Calculated properties

orthorhombic Y3MgAu3In2 in Amm2
functional: r2SCAN
free-carrier plasma frequency: 3.59 eV
root mean square (RMS) electron velocity on the Fermi surface: 4.81 ×10⁵ m/s
product of resistivity and mean free path: 19.9 ×10⁻¹⁶ Ω m²
min. plasma freq.: 2.29 eV
largest intraband plasma frequency: 5.28 eV
resistivity × MFP along the best axis: 9.34 ×10⁻¹⁶ Ω m²